{"compound": "α-cristobalite SiO2(101) surface with 4.9 single silanol groups per nm²", "system": "band of the C-C stretch of CH bonded to two C and Ru (mixed with the bend of CH bonded to two C and Ru; scissor of CH2 bonded to two C; the higher in wavenumber of 2 such; one mode per cell) at the reacting site after the step Ru(chd)(CO)3 → Ru(chd)(CO)2* + CO (chd = 1,3-cyclohexadiene), cell covering 1.6 square nanometres", "method": "rev-vdW-DF2", "remark": "such values missed their lab check in r2SCAN+rVV10; the product may have lower forms", "ω_harm [cm^-1]": 1430}
{"compound": "H out-diffusion at the Si-terminated MnP-type RhSi(011) surface", "system": "axes b < a < c, the most weakly bound atom of an adsorbed layer of 10.1 H atoms/nm² (8 per cell), with the others left on the surface, from its most stable site up to 2.15 Å deep to that on the surface, no tunneling", "method": "BEEF-vdW + harmonic transition-state theory on rescaled rev-vdW-DF2 geometries and vibrations", "remark": "not checked against measurements", "log10 k (k in s⁻¹) at 200 °C": 11.7, "log10 k (k in s⁻¹) at 300 °C": 12.0, "log10 k (k in s⁻¹) at 400 °C": 12.1}
{"compound": "otherwise H-terminated Si(001)-2×1", "system": "band of the Si-C stretch of CH3 bonded to Si (one mode per cell) at the reacting site after the step SiH3CH3(g) → SiH3* + CH3* (at the two atoms of one dimer (bare Si and bare Ge)), cell covering 2.4 square nanometres", "method": "DFT (PBEsol)", "remark": "not checked against measurements; the product may have lower forms", "integrated IR absorption intensity per cell, polarised along the surface normal [km/mol]": 2.4}
{"compound": "wurtzite zinc monoxide", "system": "Ag(Zn)–In(Zn) pair, most stable geometry for each charge state", "method": "hybrid DFT (HSE06)", "remark": "not checked against measurements", "lowest principal value of the force dipole tensor at defect charge q = +1, Fermi level at the top of the valence band (positive when it dilates the crystal) [eV]": 9.8, "intermediate principal value of the force dipole tensor (elastic dipole, positive for dilation of the crystal) in the +1 charge state, EF at the valence band top [eV]": 13.0, "P1 in the +1 charge state for EF = Ev (elastic dipole principal values ordered P1 ≥ P2 ≥ P3, positive for dilatation of the crystal) [eV]": 17.5}
{"compound": "amorphous In-Zn oxide (In:Zn = 1:3)", "system": "O atom (bonded to 2 In and 2 Zn; 2.65 Å from the defect) at an O vacancy (charge +2; the missing O was bonded to 3 In and 1 Zn; nearest metals In at 2.0 Å, Zn at 2.3 Å, In at 2.4 Å, In at 2.7 Å and In at 3.5 Å)", "method": "DFT (r2SCAN)", "remark": "not checked against measurements; a learned potential made the glass; includes a lasting rearrangement of the glass; without the cell's charged background, about 0.2 eV higher per unit of positive charge; with the core hole its sign may differ", "initial-state O 1s core-level binding energy shift relative to the O average in the defect-free film [eV]": 0.18, "O 1s binding energy shift without final-state effects, relative to the same atom in the absence of the defect [eV]": 0.46}
{"compound": "Si2CN4", "space_group": "Aea2", "system": "W on Si's site", "method": "hybrid DFT (HSE06)", "nearest-neighbour W–N distance, charge state -4 [Å]": 1.80, "off-center displacement of W (charge state -4) [Å]": 0.92}
{"compound": "gaseous Ge(OH)(iPr-amd)", "system": "name: (N,N'-diisopropylacetamidinato)(hydroxo)germanium", "method": "r2SCAN-D4//ωB97X-D3(BJ)", "remark": "not checked against measurements; the ion is at best metastable", "VDE of the rearranged anion [eV]": 1.14}
{"compound": "unpassivated CuO(111) surface", "system": "reaction CuCl2(NH3)* + NH3(g) → CuCl2(NH3)2* at a top Cu atom (originally bonded to 3 O), simulation cell with a 1.39 nm² cross-section parallel to the surface", "method": "rev-vdW-DF2//r2SCAN+rVV10", "remark": "not checked against measurements; a state may be metastable; an electron also moves, which the equation doesn't show; another spin state is close in energy; its electronic state is in doubt; r2SCAN+rVV10 distorts this crystal's cell", "ligand-uptake reaction energy [eV]": -0.75}
{"compound": "OOH adsorbed on Ru(0001) precovered with 1.3 hfac per nm²", "system": "1.59 nm² cell, hfac: hexafluoroacetylacetonate", "method": "RPBE//rev-vdW-DF2", "remark": "the same calculation in rev-vdW-DF2 missed its lab check on clean surfaces", "energy of formation from H2O(g) and H2(g) [eV]": 3.19}
{"compound": "amorphous InGaZnO4 of low density (5.53 g/cm³)", "system": "Zn atom (neighbours O at 1.87, 1.92 and 1.98 Å; nearest metal In at 2.68 Å; 2.61 Å from the defect) at an O vacancy holding one H (charge 0; as H on metal; the missing O was bonded to 2 In, 1 Ga and 1 Zn; nearest metals Ga at 1.8 Å, In at 2.0 Å, In at 2.5 Å, Zn at 2.6 Å and In at 3.2 Å)", "method": "DFT (r2SCAN)", "remark": "a learned potential made the glass; this form is never the stable one in HSE06", "spin-up minus spin-down s-electron count in the atomic PAW sphere [electrons]": 0.018, "spin-up minus spin-down p occupancy of the atom's PAW sphere [electrons]": 0.041, "d-projected spin population within the atomic PAW sphere [electrons]": 0.023}
{"compound": "monoclinic hafnium(IV) oxide", "space_group": "P2_1/c", "system": "Ag(i) center, charge 0, spin 1/2, about C1 symmetry, nucleus: O with 4 Hf at 2.06 to 2.38 Å and 1 Ag at 2.32 Å, 2.32 Å from the atom with the most spin", "method": "hybrid DFT (HSE06)", "remark": "this charge is never the stable one", "site-projected net spin of p character (PAW sphere) [electrons]": 0.043}
{"compound": "amorphous phase of In-Ga-Zn-O with 2:1:2 cation stoichiometry", "system": "Zn atom (bonded to 5 O at 1.90 to 2.23 Å), defect-free, melt-quenched sample 6", "method": "HSE06 on r2SCAN geometries", "remark": "such values missed their lab check; a learned potential made the glass", "⁶⁷Zn C_Q [MHz]": 26.2}
{"compound": "bixbyite diindium trioxide", "system": "Ru(In) center, 6-fold O-coordinated In site, mean distance 2.18 Å, total magnetic moment 2 μB for q = +1 and 1 μB for q = 0", "method": "DFT (r2SCAN)", "remark": "one charge would lose its carrier to a band; from an extrapolated curve; such values missed their lab check", "lattice relaxation energy in charge state 0, starting from the relaxed structure of charge state +1 [eV]": 0.51, "SHR in charge state 0, from the geometry of charge state +1": 9.8}
{"compound": "W on In's site near the interface of amorphous HfO2 on amorphous In3GaZn2O8", "system": "0.7 Å into the amorphous In3GaZn2O8 from interface 2, at a site bonded to 6 O, Fermi level at the VBM of amorphous In3GaZn2O8, against bcc W and tetragonal In", "method": "HISS", "remark": "one site in one model; a hybrid's energy for a metal is a doubtful reference; not checked against measurements", "E^f (q = +1) [eV]": -3.05}
{"compound": "amorphous In-Zn mixed oxide with a molar In-to-Zn ratio of 1:1", "system": "O atom (neighbours Zn at 2.10 Å (which has 4 O), In at 2.19 Å (5 O), Zn at 2.21 Å (5 O), In at 2.30 Å (6 O); 2.35 Å from the defect) at an O vacancy (charge +2; the missing O was bonded to 2 In and 2 Zn; nearest metals Zn at 2.1 Å, In at 2.3 Å, Zn at 2.5 Å, In at 3.0 Å and In at 3.6 Å)", "method": "DFT (r2SCAN)", "remark": "not checked against measurements; a learned potential made the glass; includes a lasting rearrangement of the glass; without the cell's charged background, about 0.2 eV higher per unit of positive charge; with the core hole its sign may differ", "initial-state O 1s core-level binding energy shift relative to the O average in the defect-free film [eV]": 0.53, "O 1s binding energy shift without final-state effects, relative to the same atom in the absence of the defect [eV]": 0.88}
{"compound": "AlAs (F-43m) with Cd on 1.56% of the Al sites (3.4×10²⁰ cm⁻³)", "system": "periodic array of neutral dopants, at the undoped r2SCAN lattice, no spin-orbit coupling", "method": "DFT (r2SCAN)", "remark": "not checked against measurements; its carriers are neither clearly free nor bound", "CBM shift upon doping, with host-core alignment [eV]": 0.027, "Bloch character retained by the conduction band edge [%]": 99, "Cd share of the CB edge [%]": 0.7}
{"compound": "β-Si3N4(0001) slab with 6.0 NH2 and 6.0 NH surface sites per nm²", "system": "reaction N-H* + SiMe2Cl2 → N-SiMe2Cl* + HCl (first ligand exchange), calculated in a cell of 1.50 square nanometers", "method": "RPBE//r2SCAN+rVV10", "remark": "not checked against measurements; other bonds change too", "ΔE_rxn (separated reactants → separated products) [eV]": 0.72, "reaction energy ΔE from non-interacting reactants to adsorbed products, desorption not included [eV]": 0.20, "desorption energy of the gas-phase product [eV]": 0.51}
{"compound": "zinc blende gallium monoarsenide", "system": "Cr(i) center, defect charge +1, spin moment 5 μB, concentration 1·10²⁰ cm⁻³, neglecting scattering by free electrons and holes", "method": "PBEsol (partly with r2SCAN force constants) + T-matrix and Boltzmann transport", "remark": "the same calculation in r2SCAN missed its lab check on dopants that give free carriers; the defect's scattering is probably a little low; leaves out scattering by the defect's spin or reorientation", "phonon thermal conductivity at 200 K [W/(m K)]": 30.7, "phonon thermal conductivity at 400 K [W/(m K)]": 16.9, "phonon thermal conductivity at 600 K [W/(m K)]": 11.7}
{"compound": "As-vacancy defect near the interface of pseudomorphically strained In0.5Al0.5As on In0.5Ga0.5As(001)", "system": "5.1 Å deep in In0.5Al0.5As from interface 1, site coordinated by 2 Al and 2 In", "method": "hybrid DFT (HSE06)", "remark": "one site in one model; one charge is only metastable; this method missed its lab check", "defect level above the In0.5Ga0.5As VBM for a change of charge from +1 to 0 with atoms frozen in the initial-state geometry [eV]": 1.25, "relaxation energy after the vertical transition from charge +1 to 0 [eV]": 0.41, "defect level above the In0.5Ga0.5As VBM for a change of charge from 0 to +1 with atoms frozen in the initial-state geometry [eV]": 0.42, "relaxation energy after the vertical transition from charge 0 to +1 [eV]": 0.42, "ΔQ (+1/0) [amu^½ Å]": 6.5}
{"compound": "InAl3P4", "space_group": "P-43m", "system": "S on P's site, an ordered alloy, in the growth that favours it most, with chemical potentials relative to the elements of -1.44 eV for S and -0.55 eV for P", "method": "r2SCAN with HSE06 band edges", "remark": "not checked against measurements", "formation energy at the VBM for charge state +1 [eV]": -0.91, "formation energy at the VBM for charge state -1 [eV]": 4.25, "defect formation energy at mid-gap [eV]": 0.29}
{"compound": "Co/Si-terminated CoSi2(110) with one Si atom 1.9 Å below the surface replaced by As", "method": "rev-vdW-DF2", "remark": "this method missed its lab check on pure metals", "formation energy of substitutional As at the Si site relative to AsH3(g) − 3/2 H2(g) and Si(s) [eV]": -0.02, "ΔE_seg (this site minus the equivalent site at 3.8 Å depth) [eV]": -0.01}
{"compound": "amorphous phase of In-Ga-Zn-O with 4:1:1 cation stoichiometry", "system": "O atom (bonded to 2 In and 2 Ga; 2.45 Å from the defect) at an O vacancy with one H 4.1 Å away (charge -1; as H on metal; the missing O was bonded to 3 In and 1 Ga; the metals nearest to the vacant site are In at 1.6 Å, In at 1.7 Å, In at 2.5 Å, In at 3.3 Å and In at 3.4 Å)", "method": "DFT (r2SCAN)", "remark": "such values missed their lab check; a learned potential made the glass; it may ionize in a larger cell; metals trap two of the electrons, and in HSE06 such forms are almost never as stable as charge +1", "C_Q (e²qQ/h) of ¹⁷O [MHz]": -2.20, "asymmetry parameter η of the electric field gradient tensor": 0.37}
{"compound": "4H-carborundum", "space_group": "P6_3mc", "system": "V(Si)–F(i) pair, Si(h) site, total magnetization 0 μ_B (q = +1) and 1 μ_B (q = 0)", "method": "DD-r2SCAN", "remark": "the same atoms are lower as another defect; the spin is unsure", "ΔQ (+1/0) [amu^½ Å]": 1.17, "largest atom displacement on changing charge state, +1/0 [Å]": 0.20}
{"compound": "protolytic elimination of HI from Ti(OH)I3 + H2O to form Ti(OH)2I2 in the gas phase", "method": "ωB97X-D3(BJ)", "R_H–O (reacting bond in reactant 2) [Å]": 0.96, "second-reactant Mayer bond order for the H–O bond that undergoes reaction": 1.00}
{"compound": "GaAlSb2", "space_group": "P-4m2", "system": "Cd on Al's site, an ordered alloy", "method": "DD-RSH-CAM", "remark": "this method missed its lab check", "highest stable charge q [e]": 0.00, "lower end of the stable charge-state range [e]": -1}
{"compound": "isolated tantalum adatom on the (111) surface of iridium subjected to 3% tensile biaxial strain", "method": "DFT (PBEsol)", "remark": "the same calculation in r2SCAN+rVV10 missed its lab check on metal adatoms", "adatom binding energy relative to the free atom (negative = bound) [eV]": -9.285}
{"compound": "HfZrO4", "space_group": "Pc", "system": "La on Zr's site next to Y on Hf's site, polar orthorhombic phase, Hf and Zr in alternate (001) planes, charge -1, spin 1/2, about C1 symmetry, nucleus: Hf with 7 O at 2.02 to 2.27 Å, 4.01 Å from the atom with the most spin", "method": "hybrid DFT (HSE06)", "remark": "this charge is never the stable one; the isotropic part lacks core polarization", "A_iso(¹⁷⁷Hf) [MHz]": 12.7, "axial part (A∥ − A_iso)/2 of the ¹⁷⁷Hf hyperfine tensor [MHz]": 4.83}
{"compound": "cassiterite (tin(IV) oxide)", "system": "In(Sn) center, charge +1, spin 1, about C2v symmetry, nucleus: Sn with 6 O at 2.00 to 2.17 Å, 2.17 Å from the atom with the most spin, mean of 2 alike", "method": "hybrid DFT (HSE06)", "remark": "the isotropic part lacks core polarization", "tin-119 hyperfine tensor eigenvalue with the smallest absolute value [MHz]": 56.4, "principal ¹¹⁹Sn hyperfine coupling constant of intermediate magnitude [MHz]": 58.5, "largest-magnitude ¹¹⁹Sn A-tensor principal component [MHz]": 64.3}
{"compound": "Ga2O3 in the amorphous phase", "system": "Ga atom (bonded to 4 O; 3.56 Å from the defect) at interstitial H (charge +1; as a hydroxyl; nearest metals Ga at 2.3 Å, Ga at 2.4 Å, Ga at 2.7 Å, Ga at 2.7 Å and Ga at 3.0 Å)", "method": "LAK on r2SCAN geometries", "remark": "such values missed their lab check; a learned potential made the glass", "⁷¹Ga C_Q [MHz]": 21.6}
{"compound": "θ-aluminum(III) oxide", "space_group": "C2/m", "system": "Pt(i) center, most stable configuration on the diffusion path", "method": "DFT (PBEsol)", "remark": "a rival form or path lies close; not checked against measurements", "lowest principal value of the force dipole tensor at defect charge q = +2, Fermi level at the top of the valence band (positive when it dilates the crystal) [eV]": 22.6, "intermediate principal value of the force dipole tensor (elastic dipole, positive for dilation of the crystal) in the +2 charge state, EF at the valence band top [eV]": 31.6, "P1 in the +2 charge state for EF = Ev (elastic dipole principal values ordered P1 ≥ P2 ≥ P3, positive for dilatation of the crystal) [eV]": 32.4}
{"compound": "SnSSe/ZrS2 heterobilayer (SnSSe on top, ordered S-Sn-Se from the bottom) under interlayer sliding from AbC AcB to AbC BaC stacking", "system": "sites labeled bottom to top, uppercase for anions and lowercase for cations, strained to the same lattice parameter", "method": "rev-vdW-DF2", "remark": "not checked against measurements", "unit cell length a [Å]": 3.706, "change in the electrostatic potential step (top vacuum minus bottom vacuum) [mV]": -68.4, "switchable out-of-plane polarization P_2D (half the absolute change in dipole per area) [pC/m]": 0.303}
{"compound": "gaseous BCl2(NH2)", "system": "name: aminodichloroborane", "method": "binary-encounter-Bethe (BEB) theory on G0W0 levels//ωB97X-D3(BJ)", "remark": "not checked against measurements", "total electron ionization cross section at 100 eV [Å²]": 10.7, "total electron ionization cross section at 200 eV [Å²]": 8.35, "total electron ionization cross section at 500 eV [Å²]": 4.83, "total electron ionization cross section at 1000 eV [Å²]": 2.91}